Computed values

crystal, space group, case, method, remark, formation energy [eV]
Hf8C3N3S2, P-3m1, "neutral C-on-S antisite, 48-atom cell, from the pure elements", HSE06, doubtful: it includes the strain energy of another functional's geometry, 2.01
InAl7N8, Pm, "neutral N vacancy (site 5 of 8), 32-atom cell, from the pure elements", LDA, doubtful: it includes the strain energy of another functional's geometry, 6.18
Ba2CaSnTe4, "P2/m, No. 10", "neutral Sn vacancy, 32-atom cell, chemical potentials of the pure elements", r²SCAN, -, 2.31
Li10N3Br, "P-6m2, No. 187", "neutral Li vacancy (12-fold site), 28-atom cell, chemical potentials of the pure elements", SevenNet-l3i5 (machine-learned potential), -, 2.14
Cd4Zn2S5Te, "P3m1, No. 156", "neutral Cd on the Zn site (next to 4 S), 36-atom cell, chemical potentials of the pure elements", HSE06, doubtful: it includes the strain energy of another functional's geometry, 0.12
Cs3KS2, P-4m2, "neutral Cs-on-K antisite, 24-atom cell, from the pure elements", HSE06, doubtful: it includes the strain energy of another functional's geometry, -0.05
SrPtO3, "Cmcm, No. 63", "neutral O vacancy (4-fold site), 30-atom cell, chemical potentials of the pure elements", r²SCAN, doubtful, 2.81
Ba2ScZrO6, "Fm-3m, No. 225", "neutral Ba self-interstitial, 30-atom cell, chemical potentials of the pure elements", SOGGA, doubtful: it includes the strain energy of another functional's geometry, 1.27
VWIr2, "P4/mmm, No. 123", "neutral H at an interstitial site, 32-atom cell, chemical potentials of the pure elements", PBEsol, -, -0.03
Ta2Nb5Rh, "I4/mmm, No. 139", "neutral Ta vacancy, 32-atom cell, chemical potentials of the pure elements", r2SCAN+SOC, doubtful: it includes the strain energy of another functional's geometry, 3.36
Ca3In4Ge2, "P31m, No. 157", "neutral Ge self-interstitial, 27-atom cell, chemical potentials of the pure elements", PBEsol, -, 1.77
Sc2MnS4, "Fd-3m, No. 227", "neutral S vacancy, 28-atom cell, chemical potentials of the pure elements", MACE-MPA-0 (machine-learned potential), not the ground state, 3.56
YSc5InN7, "Cm, No. 8", "neutral N vacancy (site 2 of 7), 28-atom cell, chemical potentials of the pure elements", r2SCAN+D3(BJ), -, 3.40
BeCdSe2, P-4m2, "neutral Cd vacancy, 32-atom cell, from the pure elements", MACE-MPA-0 (machine-learned potential), -, 1.37
VRh3, "P63/mmc, No. 194", "neutral N at an interstitial site, 24-site supercell, μ_V at the V-rich limit", MACE-MPA-0 (machine-learned potential), -, 0.85
Mn3ZnC2, "P63/mmc, No. 194", "neutral C on the Zn site, 48-atom cell, chemical potentials of the pure elements", PBEsol, -, 3.15
Ta2WMo2S10, -, "neutral W on the Ta site (site 1 of 2) in a sheet, 30-atom cell, chemical potentials of the pure elements", HSE06, doubtful: it includes the strain energy of another functional's geometry, 0.90
TaPdCu4, "F-43m, No. 216", "neutral Pd vacancy, 24-atom cell, chemical potentials of the pure elements", HSE06, doubtful: it includes the strain energy of another functional's geometry, 3.77
TaSn2S3Se3, "P3m1, No. 156", "neutral S on the Se site (site 1 of 3), 36-atom cell, chemical potentials of the pure elements", r²SCAN, doubtful: it includes the strain energy of another functional's geometry, -0.30
Ti6FeIn2, "P-62m, No. 189", "neutral Ti self-interstitial, 27-atom cell, chemical potentials of the pure elements", LDA, doubtful: it includes the strain energy of another functional's geometry, 1.38
Ga2Al2As3Sb, "Cmm2, No. 35", "neutral As vacancy (site 1 of 2), 32-atom cell, chemical potentials of the pure elements", PBEsol+D3, doubtful: it includes the strain energy of another functional's geometry, 3.09
AuCu4, C2/m, "neutral Cu vacancy, 30-atom cell, Au-rich", HSE06, doubtful: it includes the strain energy of another functional's geometry, 0.81
PuRh2, "Fd-3m, No. 227", "neutral Pu vacancy, 24-site supercell, μ_Pu at the Pu-rich limit", AM05, doubtful: it includes the strain energy of another functional's geometry, 3.35
Au14ZnIn, "P4/mmm, No. 123", "neutral In self-interstitial, 32-atom cell, chemical potentials of the pure elements", HSE06, doubtful: it includes the strain energy of another functional's geometry, 2.74
La2Ni4GaSi3, "P-4m2, No. 115", "neutral Ni vacancy (site 3 of 3), 30-atom cell, chemical potentials of the pure elements", PBEsol, -, 1.52
Mg3Ir2RhSn3, P-62m, "neutral Rh-on-Ir antisite, 27-atom cell, from the pure elements", PBEsol, -, -0.34
MgRuNiAl, F-43m, "neutral Mg-on-Ni antisite, 32-atom cell, from the pure elements", PBEsol, -, 0.97
TaCuGaAl, "Pmmm, No. 47", "neutral Ga on the Cu site, 32-atom cell, chemical potentials of the pure elements", PBEsol, -, 0.27
Cd5Hg2ZnS8, P1, "neutral Hg-on-Cd antisite (site 3 of 5), 32-atom cell, from the pure elements", HSE06, -, 1.09
strontium copper oxychloride (Sr2CuO2Cl2), "I4/mmm, No. 139", "neutral O vacancy, 35-atom cell, chemical potentials of the pure elements", PBEsol, -, 2.72
La12InSn3, P4/mmm, "neutral Sn vacancy (site 2 of 2), 32-atom cell, from the pure elements", PBEsol, -, 3.95
Ga2AlAs3, "R3, No. 146", "neutral Al vacancy (site 1 of 2), 48-atom cell, chemical potentials of the pure elements", LDA, doubtful: it includes the strain energy of another functional's geometry, 3.89